{"compound": "Li₂MnZrS₄ (lithium manganese zirconium sulfide)", "space_group": "P2/m", "method": "r2SCAN meta-GGA", "average Bader charge of Li [e]": 0.91, "average Bader charge of Mn [e]": 1.29, "average Bader charge of Zr [e]": 2.21, "average Bader charge of S [e]": -1.33}
{"compound": "Rb₂LiBP₂", "space_group": "C2/m", "method": "r2SCAN+rVV10", "energy spacing of the two uppermost valence bands [eV]": 0.10}
{"compound": "Ca₂GeS₃", "space_group": "Immm", "method": "r2SCAN meta-GGA", "C11 [GPa]": 115, "C12 [GPa]": 22.3, "C13 [GPa]": 50.4, "C22 [GPa]": 147, "C23 [GPa]": 22.8, "C33 [GPa]": 117}
{"compound": "Ca-Mg-Ni compound CaMgNi", "space_group": "P-62m", "method": "r2SCAN meta-GGA", "width of the hyperbolic region [eV]": 0.00, "average interband ε₂ between 800 and 2500 nm": 42}
{"compound": "Ca-Ga-Al compound Ca₆Ga₂Al", "space_group": "Immm", "method": "r2SCAN meta-GGA", "shortest Ga–Ga distance [Å]": 2.56, "minimum Ca–Ga interatomic distance [Å]": 3.05, "minimum Ga–Al interatomic distance [Å]": 3.12, "minimum Ca–Al interatomic distance [Å]": 3.33}
{"compound": "C₁₀H₂₀Cl₂N₂O₂Si₂", "space_group": "P2₁/c", "method": "r2SCAN+rVV10", "average Bader charge of N [e]": -1.31, "average Bader charge of H [e]": 0.05, "average Bader charge of Si [e]": 2.93, "average Bader charge of C [e]": -0.01, "average Bader charge of O [e]": -1.31, "average Bader charge of Cl [e]": -0.79}
{"compound": "AuSbO4", "space_group": "Cc", "method": "HSE06 hybrid DFT", "calculated band-gap energy [eV]": 1.9}
{"compound": "Ti2CoIr2CuGa2", "space_group": "P-4m2", "method": "r2SCAN meta-GGA", "formation enthalpy [eV/atom]": -0.6}
{"compound": "La-Ir-Pd-Cu compound La₂IrPdCu", "space_group": "P4/nmm", "method": "r2SCAN meta-GGA", "(ρλ)_max (worst transport axis) [×10⁻¹⁶ Ω m²]": 73.0}
{"compound": "BaPd₂Si (barium palladium silicide)", "space_group": "R-3m", "method": "r2SCAN meta-GGA", "D(E_F) [per eV per atom]": 0.54}
{"compound": "RuSe₂ (ruthenium diselenide)", "space_group": "C2/m", "measured": "RuSe2 (Pa-3): optical gap 1.0 eV (298 K)", "method": "r2SCAN+rVV10", "calculated band-gap energy [eV]": 0.3}
{"compound": "BaPd4Ga4", "space_group": "I4/m", "method": "r2SCAN meta-GGA", "(ρλ)_max (worst transport axis) [×10⁻¹⁶ Ω m²]": 21.3}
{"compound": "Zr₂N₂Te", "space_group": "Immm", "method": "r2SCAN meta-GGA", "minimum Zr–N interatomic distance [Å]": 2.15, "minimum Zr–Te interatomic distance [Å]": 2.99}
{"compound": "Zr-Au-Zn compound Zr₃Au₂Zn₇", "space_group": "R-3m", "method": "r2SCAN meta-GGA", "shortest Zn–Zn distance [Å]": 2.54, "minimum Au–Zn interatomic distance [Å]": 2.65, "minimum Zr–Zn interatomic distance [Å]": 2.99, "minimum Zr–Au interatomic distance [Å]": 3.00}
{"compound": "Sr₂TiSnO₆ (strontium titanium tin oxide)", "space_group": "C2/m", "method": "r2SCAN meta-GGA", "average Bader charge of Sr [e]": 1.63, "average Bader charge of Ti [e]": 2.36, "average Bader charge of Sn [e]": 2.57, "average Bader charge of O [e]": -1.36}
{"compound": "BiVO₃ (bismuth vanadium oxide)", "space_group": "P2₁/c", "method": "r2SCAN+U", "net magnetic moment μ [μB/atom]": 0.0}